Calculated properties

## amorphous InGaZnO4 of low density (5.53 g/cm³), Zn atom (bonded to 4 O; to 5 O without the defect; 1.74 Å from the defect) at an O vacancy (charge 0; the missing O was bonded to 1 In, 1 Ga and 1 Zn; nearest metals Ga at 1.5 Å, Zn at 1.7 Å, In at 2.1 Å, Ga at 2.8 Å and Ga at 3.3 Å)
LAK on r2SCAN geometries results
remark: such values missed their lab check; a learned potential made the glass
QCC C_Q for Zn-67: 13.4 MHz